First-principles data

Mn-doped InGaZnO4 (R3m, 11.1% of Zn sites substituted, 1.4×10²¹ cm⁻³), crystalline, Ga and Zn in distinct layers, ordered neutral dopants, lattice constants fixed at pristine r2SCAN values, SOC neglected; LAK on r2SCAN geometries (remark: not checked against measurements; the valence band edge is ill-defined); calculated mean energy of the lowest spin-majority Mn d level within the gap, measured from the valence-band maximum 0.51 eV; calculated bottom of the lowest majority-spin Mn d level in the gap (above the valence band edge) 0.49 eV; calculated upper edge of the lowest majority-spin Mn d gap state, relative to the VBM 0.54 eV; lowest majority-spin Mn-d gap level occupancy 100 %; share on Mn of the lowest majority-spin Mn d level in the gap 76 %